Crystal  Space group  System  Method  Remark  Substitution energy [eV]
orthorhombic Al1 O8 Sc1 Ta2  Imm2, #44  O-site P (PO) (site 1 of 4), 1 out of 24  PBE  -  8.4
tetragonal ordered Mg0.25Zn0.75O  I-42m, #121  Zn-site Fe (FeZn) (site 2 of 2), 1 out of 12  PBE  -  1.3
tetragonal Bi2 Br1 O4 Y1  P4/mmm, #123  Br-site I (IBr), 1 out of 4  MACE-MPA-0 (machine-learned potential)  -  0.6
monoclinic ordered Ga1.5Al0.5O3  Cm, #8  Ga-site In (InGa) (site 3 of 3), 1 out of 9  PBEsol  -  1.6
tetragonal Cu3 Ni3 Sb2  P-4m2, #115  Sb-site Pb (PbSb) (next to 8 Cu and 4 Ni), 1 out of 8  r²SCAN  doubtful: it includes the strain energy of another functional's geometry  0.9
Al3GaN4  Pm-3m  Zn substituting for Ga, 1 in 4  PET-OMat-S+D3(BJ) (machine-learned potential)  -  1.5
monoclinic ordered InSe0.5S0.5  Pm, #6  S-site Sb (SbS) (site 2 of 2), 1 out of 8  r2SCAN+rVV10  doubtful: it includes the strain energy of another functional's geometry  2.2
PtBi2  P31m  Sn substituting for Bi (site 2 of 3), 1 in 18  SevenNet-0 (machine-learned potential)  -  -0.4
Ga3PAsSb  P3m1  Si substituting for Ga (next to 1 As and 3 P), 1 in 12  LDA  doubtful: it includes the strain energy of another functional's geometry  1.2
orthorhombic Cd1 O4 Si1 Zn1  I212121, #24  O-site F (FO) (site 2 of 2), 1 out of 16  PBEsol  -  0.6
ScPb2TaO6  Amm2  In substituting for Pb, 1 in 8  r2SCAN+rVV10  doubtful: it includes the strain energy of another functional's geometry  1.1
rhombohedral ordered Ge0.125Si0.875  R3m, #160  Ge-site Al (AlGe), 1 out of 4  PBE  doubtful: it includes the strain energy of another functional's geometry  0.7
tetragonal Ga1 In1 Sb3 Sc1  I4mm, #107  In-site Cd (CdIn), 1 out of 5  PET-MAD-S 1.6 (machine-learned potential)  -  0.3
tetragonal potassium metaniobate  -  O-site Cl (ClO) (6-fold site), 1 out of 24  r2SCAN+D3(BJ)-ATM  -  3.0
trigonal Al6 Cu2 Ru1  P-3m1, #164  Cu-site Ni (NiCu), 1 out of 8  revTPSS  doubtful: it includes the strain energy of another functional's geometry  -0.8
tetragonal Al2 Nb1 Ru4 Ti1  P4/mmm, #123  Al-site Zn (ZnAl) (site 1 of 2), 1 out of 8  r²SCAN  -  1.9
hexagonal Mo1 S4 Ti1  P-6m2, #187  S-site Sb (SbS) (next to 3 Mo), 1 out of 16  LDA  doubtful: it includes the strain energy of another functional's geometry  2.2
trigonal ordered W0.5Mo0.5STe  P3m1, #156  Te-site Bi (BiTe) (site 1 of 4), 1 out of 12  SevenNet-0+D3(BJ) (machine-learned potential)  -  0.8
NiCu2  Fm-3m  Pt substituting for Ni, 1 in 8  LDA  -  -0.3
cubic trigermanium tetranitride  I-43d, #220  N-site C (CN), 1 out of 16  SevenNet-l3i5 (machine-learned potential)  -  2.0
Ge5Si  P3m1  B substituting for Si (site 2 of 2), 1 in 6  PBEsol  -  0.9
tetragonal Ag1 Al1 Ni1  I4mm, #107  Ni-site Zn (ZnNi), 1 out of 9  r²SCAN  doubtful: it includes the strain energy of another functional's geometry  0.6
Al3GaO6  R3  Zr substituting for Ga, 1 in 4  PBE  doubtful: it includes the strain energy of another functional's geometry  -0.7
rhombohedral ordered LiTa0.5Nb0.5O3  R3, #146  Li-site Cd (CdLi) (site 2 of 2), 1 out of 8  PBE  -  3.9
C14 HfAl2  -  Hf-site Ta (TaHf), 1 out of 12  SCAN  doubtful: it includes the strain energy of another functional's geometry  0.8
trigonal ordered Sc0.25Ga0.25Al0.5N  P3m1, #156  Al-site Si (SiAl) (site 1 of 2), 1 out of 8  PET-OMat-S (machine-learned potential)  -  1.0
tetragonal Pb2 Pd1  I4/mcm, #140  Pd-site Cu (CuPd), 1 out of 8  MACE-MPA-0 (machine-learned potential)  -  0.9
monoclinic O3 Pb1 Sn2  P21/m, #11  Sn-site Bi (BiSn) (site 2 of 2), 1 out of 8  PBE+D3(BJ)  -  1.3
trigonal S2 Se1 Zn3  P3m1, #156  Se-site Bi (BiSe) (site 1 of 2), 1 out of 8  r²SCAN  -  3.2
hexagonal Al5 Mo1  P6322, #182  Al-site Si (SiAl) (site 2 of 3), 1 out of 30  PBEsol  -  0.4
tetragonal Nb1 O6 Sr2 Ti1  I4/m, #87  Sr-site La (LaSr), 1 out of 6  SCAN  doubtful: it includes the strain energy of another functional's geometry  -0.1
monoclinic ordered Ge1.5Si1.5N4  Pm, #6  Ge-site Bi (BiGe) (site 3 of 3), 1 out of 6  WC  doubtful: it includes the strain energy of another functional's geometry  5.7